DFT results

| formula | symmetry | case | method | lattice strain perpendicular to the (0001) planes [%] |
|---|---|---|---|---|
| ZnMn₂TiO₆ | #146 | under biaxial strain of -1.5% in the (0001) plane | HSE06 | 1.286 |
| Ta2SnS4Se2 | P3m1 | +2.4% biaxial strain in the (0001) plane | r²SCAN+D3(BJ) | -0.584 |
| In₃Al₃P₂As₄ | #156 | under biaxial strain of -0.75% in the (0001) plane | HSE06 | 0.397 |
| AlGa₄NP₄ | #160 | under biaxial strain of -4.5% in the (0001) plane | HSE06 | 2.152 |
| HfZn₃Ga₃ | #166 | under biaxial strain of -0.5% in the (0001) plane | r2SCAN | 0.233 |
| TaMo₃Se₈ | #187 | under biaxial strain of +1.6% in the (0001) plane | r²SCAN+D3(BJ) | -0.650 |
| Ge₇Si₄C₃ | #160 | under biaxial strain of +1.6% in the (0001) plane | r2SCAN | -0.532 |
| rhombohedral perovskite LaCuO₃ | - | under biaxial strain of -1% in the (0001) plane | r2SCAN | 0.866 |